{"formula": "SiGeO4", "sg": "P1", "case": "-0.5% isotropic strain within the (100) plane", "xc": "MACE-MPA-0 (machine-learned potential)", "volume [Å³/atom]": 13.9}
{"formula": "CaGeP2", "sg": "I-42d", "xc": "PET-OMAD-S (machine-learned potential)", "volume [Å³/atom]": 22.4}
{"formula": "Zr2TaRu6In3", "sg": "Cmmm", "xc": "HSE12", "volume [Å³/atom]": 16.3}
{"formula": "TaWMo2N4", "sg": "P-3m1", "xc": "LDA", "volume [Å³/atom]": 9.9}
{"formula": "AlGa3S4Te2", "sg": "Cm", "xc": "MS1", "volume [Å³/atom]": 26.5}
{"formula": "SrCaSn2TeS3", "sg": "Pm", "xc": "PBEsol", "volume [Å³/atom]": 27.0}
{"formula": "MoTaC2", "sg": "P63/mmc", "xc": "r2SCAN", "volume [Å³/atom]": 11.0}
{"formula": "KNa2ZnH5", "sg": "Immm", "xc": "AM05", "volume [Å³/atom]": 13.0}
{"formula": "TiWZn4", "sg": "P4/mmm", "xc": "HSEsol+SOC", "volume [Å³/atom]": 14.4}
{"formula": "MoNiAl2", "sg": "P4/mmm", "xc": "TM", "volume [Å³/atom]": 13.4}
{"formula": "Cd3Mn3Se4Te2", "sg": "P3m1", "xc": "MACE-MPA-0 (machine-learned potential)", "remark": "not the ground state", "volume [Å³/atom]": 30.4}
{"formula": "CaAg4Sb2", "sg": "R-3m", "xc": "HSE06", "volume [Å³/atom]": 22.6}